Co<sub>2</sub>Ni<sub>3</sub>Pt<sub>3</sub>Al<sub>4</sub> (space group Pm), at p = 5 GPa
functional: DFT-PBEsol
total magnetic moment per atom: 0.1 μB per atom

V<sub>2</sub>SSe<sub>3</sub> (space group Pmn2<sub>1</sub>)
functional: rev-vdW-DF2
total magnetic moment per atom: 0.2 μB per atom

Nb<sub>6</sub>Co<sub>7</sub> mu phase
functional: MS1
total magnetic moment per atom: 0.7 μB per atom

VC (space group P-6m2)
functional: DFT-PBEsol
total magnetic moment per atom: 0.3 μB per atom